pristine monoclinic HfO2(-111), F atom (bonded to Hf of the surface) of reacted hexafluorobutadiene (split into C4F5 (on Hf and O) and F (on Hf)), coverage 0.76 × 10¹⁴ cm⁻² by PBEsol ΔSCF on r²SCAN+rVV10 geometries (remark: its lab check passed, but had no case like this; other products may be lower) => F 1s core-level binding energy (CLBE, from the surface's pre-adsorption vacuum level, aligned to one measured peak) 688.81 eV